{"compound": "BaNb2O6", "space_group": "C2221", "method": "r2SCAN", "K_0 [GPa]": 97}
{"compound": "Sc2CoNiGa4", "space_group": "Amm2", "method": "r2SCAN", "density of states at the Fermi level [per eV per atom]": 0.59}
{"compound": "NiPt", "space_group": "I41/amd", "method": "r2SCAN", "C_abs/V of a small sphere in water (400–700 nm) [μm²/μm³]": 14, "C_abs/V of a small sphere in water (700–1350 nm) [μm²/μm³]": 2.9}
{"compound": "ordered Cs0.5RbK0.5TeO3", "space_group": "P321", "method": "r2SCAN", "volume [Å3/atom]": 23.6}
{"compound": "Y2FeNiAl4", "space_group": "Amm2", "method": "r2SCAN", "remark": "metallic, and in good metals electrons carry most of the heat", "bulk/shear modulus ratio": 1.68, "longitudinal wave velocity [km s⁻¹]": 5.93, "shear-wave speed c_s [km s⁻¹]": 3.41, "average sound speed v_avg [km s⁻¹]": 3.79, "θ_D [K]": 430, "minimal lattice thermal conductivity (k_min) [W/(m·K)]": 1.0}
{"compound": "AgAu6", "space_group": "R-3", "method": "r2SCAN", "number of electrons in occupied 4d states per Ag atom": 9.9, "occupied Ag 4d band center relative to the Fermi level [eV]": -4.56, "number of electrons in occupied 5d states per Au atom": 9.8, "occupied Au 5d band center relative to the Fermi level [eV]": -4.26}
{"compound": "Cs2KRhH6", "space_group": "Fm-3m", "method": "r2SCAN", "number of electrons in occupied 5p states per Cs atom": 6.0, "VBM-referenced center of mass of the occupied Cs 5p partial DOS [eV]": -7.80, "number of electrons in occupied 3p states per K atom": 6.0, "VBM-referenced center of mass of the occupied K 3p partial DOS [eV]": -14.25, "number of electrons in occupied 4d states per Rh atom": 8.3, "VBM-referenced center of mass of the occupied Rh 4d partial DOS [eV]": -0.86}
{"compound": "K2FeO3", "space_group": "C2/c", "method": "r2SCAN+U", "hole effective mass along the c axis [m0]": 2.0, "hole effective mass along b [m0]": 4.5}
{"compound": "Ba2IrO4", "space_group": "I41/acd", "method": "r2SCAN", "5d-projected local density of states at the Fermi level per eV per barium atom": 0.047, "5d-projected local density of states at the Fermi level per eV per iridium atom": 1.27, "2p-projected local density of states at the Fermi level per eV per oxygen atom": 0.22}
{"compound": "C23H22BrN3O3", "space_group": "P1", "method": "r2SCAN+rVV10", "number of electrons in occupied 2p states per C atom": 2.8, "VBM-referenced center of mass of the occupied C 2p partial DOS [eV]": -4.90, "number of electrons in occupied 1s states per H atom": 0.7, "VBM-referenced center of mass of the occupied H 1s partial DOS [eV]": -5.70, "number of electrons in occupied 2p states per O atom": 4.5, "VBM-referenced center of mass of the occupied O 2p partial DOS [eV]": -3.96}
{"compound": "IrV2S6", "space_group": "P-1", "method": "r2SCAN+rVV10", "bulk/shear modulus ratio": 1.72, "longitudinal wave velocity [km s⁻¹]": 4.01, "shear-wave speed c_s [km s⁻¹]": 2.29, "average sound speed v_avg [km s⁻¹]": 2.55, "θ_D [K]": 288, "minimal lattice thermal conductivity (k_min) [W/(m·K)]": 0.69}
{"compound": "Ac2Ga2S", "space_group": "R-3m", "method": "r2SCAN+rVV10", "electric field gradient V_zz at Ac [×10²¹ V/m²]": 6.02, "electric field gradient asymmetry η at the actinium nucleus": 0.00, "electric field gradient V_zz at Ga [×10²¹ V/m²]": -1.82, "electric field gradient asymmetry η at the gallium nucleus": 0.00, "magnitude of C_Q(Ga) [MHz]": 7.53, "Ga NQR frequency ν_NQR (highest line) [MHz]": 3.76}
{"compound": "Sc5Sb3", "space_group": "P63/mcm", "method": "r2SCAN", "shortest Sc–Sb bond length [Å]": 2.86, "closest Sc–Sc contact distance [Å]": 2.96}
{"compound": "Y3Mn2Sb3O14", "space_group": "R-3m", "method": "r2SCAN+U", "∂E_g/∂p [meV/GPa]": 7.8, "calculated ∂E_g/∂(ln V) [eV]": -1.37, "calculated V(∂E_g^dir/∂V) [eV]": -1.37, "d ln μ/d ln V of the magnetic moment μ": 0.03, "bulk modulus [GPa]": 174}
{"compound": "Zr2Pt2In", "space_group": "P42/mnm", "method": "r2SCAN", "Drude plasma frequency [eV]": 3.22, "root-mean-square Fermi velocity [×10⁵ m/s]": 3.95, "λ × ρ_0 [×10⁻¹⁶ Ω m²]": 19.8, "minimum plasma frequency [eV]": 2.44, "ħω_p (max) [eV]": 4.38, "resistivity scaling figure of merit ρλ for the best axis [×10⁻¹⁶ Ω m²]": 10.9}
{"compound": "C18H12", "space_group": "P21/c", "method": "r2SCAN+rVV10 shifted to the HSE06 gap", "RI at 589 nm (8° from the c axis)": 1.70, "n_b(589 nm)": 2.11, "refractive index at 589 nm nearly normal to the bc plane": 3.62}